Calculated properties

We ran PBE on monoclinic Pb₄SSeTe₂ in Pm (at 0.5 GPa) and found that its density is 6.400 g/cc, its avg. NN distance rNN is 2.908 Å and its mean distance between the lead site and the 4 closest atoms is 3.066 Å.
We ran PBE on a two-dimensional crystal of S₂V (+0.75% uniaxial strain along a shortest lattice vector) and found that its maximum local spin moment is 0.938 Bohr magnetons, its strain energy per atom is 0.447 meV per atom and its in-plane uniaxial stress (+ tensile, − compressive) is 0.694 N/m.
We ran SevenNet-l3i5 (machine-learned potential) on ZnIn2S4 in I-4 and found that its softest optical mode frequency at q = 0 (negative if unstable) is 77.61 1/cm.
When rhombohedral C₃Ge₂PbSi₄ in R3m is calculated with r2SCAN+rVV10, the electronic DOS in a window of about ±0.2 eV centered on the Fermi energy is 0.126 states/eV per atom.
When elpasolite Cs2LiLaCl6 in Fm-3m is calculated with PBEsol (remark: without LO-TO splitting), the ω_max(Γ) is 276 1/cm.
When C54 TiSi2 in Fddd is calculated with PBEsol, the maximum distance from Si to its first-shell neighbors is 2.766 Å.
When CsCl-type AuLi in Pm-3m (on the lattice of AuZn) is calculated with BLYP, the compression modulus is 32 GPa.
We ran PBE on trigonal Mg₂Se₃Sn in P3̄m1 and found that its harmonic mean of the directional hole effective masses is 0.300 m0, its shear modulus (VRH average) is 31.64 GPa, its Young's modulus (Voigt–Reuss–Hill average) is 79.91 GPa, its elastic constant C11 is 93.24 GPa and its elastic constant C12 is 34.58 GPa.
When SnWSeTe3 in P3m1 (at 3 GPa) is calculated with PBEsol, the electronic DOS in a window of about ±0.2 eV centered on the Fermi energy is 0.407 states/eV per atom.
When HfGeO4 in Cmmm is calculated with r²SCAN, the theoretical lowest direct band-gap energy E_dir is 2.260 eV.
We ran PBE on cubic SiSr₂ in Fm3̄m and found that its νH is 0.246, its aggregate compressional wave velocity VP is 4.167 km/s, its shear sound speed (polycrystalline) is 2.419 km/s and its Debye temperature ΘD from the average sound velocity is 239.7 K.
When HfVNb2Si8 in Imm2 is calculated with MACE-MPA-0 (machine-learned potential), the shear modulus (VRH average) is 82.78 GPa, the Young's modulus (Voigt–Reuss–Hill average) is 211.7 GPa, the νH is 0.279, the aggregate compressional wave velocity VP is 6.714 km/s, the shear sound speed (polycrystalline) is 3.719 km/s and the Debye temperature ΘD from the average sound velocity is 502.4 K.
We ran PBE on a two-dimensional crystal of NbSe₂ (remark: without LO-TO splitting) and found that its ω_max(Γ) is 298 1/cm.
We ran PBEsol on orthorhombic GeH₂Mg₂O₅ in Imm2 (+3% shear strain between [010] and [001]) and found that its average electron effective mass is 0.44 m0.
We ran PBEsol on rhombohedral ordered Al₁.₅Ga₀.₅O₃ in R3 (-1% biaxial strain in the (0001) plane) (remark: doubtful) and found that its harmonic mean of the directional hole effective masses is 1.701 m0.
We ran PBEsol on trigonal ordered Ga₀.₅Al₀.₅N in P3m1 (+1% uniaxial strain along [0001]) and found that its mean transverse normal strain is -0.187 %.
We ran PBEsol on rhombohedral ordered Hg₀.₅Zn₀.₅Te in R3m (+3.6% biaxial strain in the (11-20) plane) and found that its theoretical band-gap energy is 0.00 eV.
When NbSiC2 in P63mc is calculated with rSCAN (remark: doubtful: it includes the strain energy of another functional's geometry), the enthalpy of formation is -0.06 eV/atom.
We ran PBE on hcp Ta and found that its electronic DOS in a window of about ±0.2 eV centered on the Fermi energy is 1.326 states/eV per atom.
When MnHg3 in P4/mmm is calculated with RPBE, the magnetization M is 0.00 Bohr magnetons per atom.
We ran PBE on orthorhombic BiHf₂KO₆ in Pmm2 (+3% uniaxial strain along [010]) (remark: doubtful) and found that its harmonic mean of the directional hole effective masses is 1.819 m0.
When a two-dimensional crystal of Hf₆S₁₀SeTe is calculated with HSE06, the theoretical lowest direct band-gap energy E_dir is 1.395 eV.
We ran LDA on a two-dimensional crystal of NiSe (remark: without LO-TO splitting) and found that its ω_max(Γ) is 279 1/cm.
We ran PBEsol on tetragonal PbSSeZn in P4/mmm and found that its electronic DOS in a window of about ±0.2 eV centered on the Fermi energy is 0.196 states/eV per atom, its average Fermi velocity is 7.740 10⁵ m/s, its shear modulus (VRH average) is 29.41 GPa, its Young's modulus (Voigt–Reuss–Hill average) is 76.35 GPa, its elastic constant C11 is 91.62 GPa and its elastic constant C12 is 56.22 GPa.